With r2SCAN+rVV10, we obtain for Ga_{Pt} (next to 4 Pd and 8 Pt) in tetragonal MoPt6Pd in P4/mmm (substitution level 1/24) a density of states within about 0.4 eV of the Fermi level of 0.849 states/eV per atom.
Calculations on a neutral La-on-In antisite (12-fold site) in LaFeIn5 in P4/mmm (28-atom cell) with r²SCAN (remark: not the ground state) yield a density of states within about 0.4 eV of the Fermi level of 0.528 states/eV per atom, a spin polarisation near the Fermi level of -22.31 %, a net spin moment of the cell of 8.05 μB and a largest spin moment on one atom of 2.365 μB.
Calculations on monoclinic ordered ZrSe0.5Te1.5 in Pm with LAK yield a density of states within about 0.4 eV of the Fermi level of 0.190 states/eV per atom.
Calculations on Heusler ScCu2Ga in Fm-3m with LDA (VWN) yield a density of states within about 0.4 eV of the Fermi level of 0.358 states/eV per atom.
Calculations on trigonal Fe2Ni7 in P-31m with GGA-PBEsol yield a density of states within about 0.4 eV of the Fermi level of 1.111 states/eV per atom, a spin polarisation near the Fermi level of -55.92 % and a largest spin moment on one atom of 2.634 μB.
Calculations on Ce_{Ba} in cubic BaMoO3 (12.5% Ce-doped) with r²SCAN yield a density of states within about 0.4 eV of the Fermi level of 0.647 states/eV per atom.
With HSE06, we obtain for neutral Mg_{Ru} in hexagonal Mg3Ru3Ga2B in P-62m (supercell size: 27 atoms) a density of states within about 0.4 eV of the Fermi level of 0.236 states/eV per atom.
With WC, we obtain for Ag_{Au} (site 4 of 4) in triclinic Ca3Au8Si3 in P-1 (substitution level 1/16) a density of states within about 0.4 eV of the Fermi level of 0.358 states/eV per atom.